Calculated properties

| compound | space group | system | theory | remark | result |
|---|---|---|---|---|---|
| Be3HgS4 | P-43m | - | r2SCAN meta-GGA | - | second-order elastic constant C44 48.18 GPa; polycrystalline Poisson's ratio ν (Hill average) 0.295; longitudinal acoustic velocity (polycrystalline average) 5.681 km s⁻¹; S-wave velocity of the polycrystalline material 3.065 km s⁻¹; Debye temperature from elastic wave velocities 396.0 K |
| Hf3TiSe5Te3 | P3m1 | +0.8% uniaxial strain along [1-100] | HSE06+D3(BJ) | - | theoretical E_g 0.00 eV |
| MnDySb2 | P4/nmm | - | DFT (PBEsol) | - | net magnetic moment μ 1.14 μB per atom |
| EuOs2Fe10 | Immm | - | PBE+U | - | enthalpy of formation 0.10 eV/atom |
| Pb3H4Br2 | P-3m1 | - | HSE06 hybrid DFT | - | second-order elastic constant C33 6.39 GPa; second-order elastic constant C44 1.86 GPa |
| CdLiRbSe2 | I-4m2 | - | r2SCAN meta-GGA | - | Debye temperature from elastic wave velocities 190.5 K |
| Fe2Ir4Ni3 | C2/m | - | MGGAC | not the ground state | near-Fermi-level density of states (DOS, window half-width ≈ 0.2 eV) 0.970 states/eV per atom; spin polarisation of the electronic states near the Fermi level -0.54 %; largest local spin magnetic moment μ_spin 3.075 μ_B |
| Cu5MnP | P4/mmm | - | SCAN | - | net magnetic moment μ 0.66 μB per atom |
| CuRbGeF6 | P312 | - | PBE0 | - | theoretical E_g 3.85 eV |
| HfFe4Pd | F-43m | - | DFT (PBEsol) | - | near-Fermi-level density of states (DOS, window half-width ≈ 0.2 eV) 0.990 states/eV per atom; spin polarisation of the electronic states near the Fermi level -20.90 %; Hill-averaged shear modulus G_H 99.94 GPa; Hill-averaged Young's modulus 254.1 GPa; second-order elastic constant C11 294.0 GPa; second-order elastic constant C12 130.8 GPa |
| NbBiPb2O6 | C2/m | - | OFR2 | - | enthalpy of formation -1.76 eV/atom |
| HgAgKS2 | C2/m | +1.5% (010) biaxial strain | HSE06 hybrid DFT | - | lattice constant a 16.07 angstrom; unit-cell edge length b 4.154 angstrom; lattice parameter c 9.014 angstrom; crystal density 4.765 g/cm³; average distance from each atom to its closest neighbor 2.622 angstrom; minimum distance from Hg to its nearest neighbors 2.432 angstrom |
| Al5Co4Ru | Cmmm | -2.4% (001) biaxial strain | r2SCAN meta-GGA | - | near-Fermi-level density of states (DOS, window half-width ≈ 0.2 eV) 0.292 states/eV per atom; average of the two in-plane principal stresses (tension taken as positive) -10.24 GPa |
| C7H8N4Te | P21 | -1% (010) biaxial strain | HISS | doubtful | directionally averaged hole effective mass (harmonic mean) 8.936 m_e |
| Tl2O2ClBr | Pmm2 | - | HSE06+D3 | - | theoretical E_g 1.81 eV |
| Co2SrO3 | Cmmm | - | PET-OMat-S (machine-learned potential) | - | bulk modulus 75 GPa |
| NbPt4Se8Te2 | P3m1 | +1.6% biaxial strain in the (0001) plane | optB88-vdW | - | near-Fermi-level density of states (DOS, window half-width ≈ 0.4 eV) 0.355 states/eV per atom |
| Ta6CrMo5 | Immm | +1.5% biaxial strain in the (010) plane | r2SCAN meta-GGA | - | near-Fermi-level density of states (DOS, window half-width ≈ 0.4 eV) 0.820 states/eV per atom; elastic strain energy 8.996 meV atom⁻¹; average of the two in-plane principal stresses (tension taken as positive) 5.856 GPa |
| CoRu3MoTi3 | P4mm | - | r2SCAN meta-GGA | - | net magnetic moment μ 0.28 μB per atom |
| bismuth indate (BiInO3) | Pnma | - | Hartree-Fock | - | theoretical min. direct gap 10.90 eV |
| ZrBaN2 | I-42d | - | r2SCAN meta-GGA | - | volume 19.4 Å3/atom |
| SnMn3 | P63/mmc | - | DFT (PBEsol) | - | volume 13.2 Å3/atom |
| SnMg3SeTe3 | R3m | - | MACE-MPA-0 (machine-learned potential) | without LO-TO splitting | ω_max(Γ) 235 cm-1 |
| AlInPt6 | P4/mmm | - | DFT (PBEsol) | without LO-TO splitting | ω_max(Γ) 254 cm-1 |